Computed values

* clean wz-ZnO(10-10) surface, surface Zn atom (bonded to 3 O, and to Br of the adsorbate; level with the adsorbate-free surface's top heavy atom; Zn-O 1.89 to 1.99 Å, Zn-adsorbate Br 2.59 Å) beside reacted HBr (split into Br (on Zn) and H (on O)), adsorbed at an areal density of 0.75/nm²: r2SCAN ΔSCF on r2SCAN+rVV10 geometries (remark: its lab check passed, but had no case like this; its calibration, in a metal, may not carry over; other products may be lower) core-level Zn 2p3/2 binding energy (from the vacuum level of the adsorbate-free surface, calibrated to one measured line) 1026.43 eV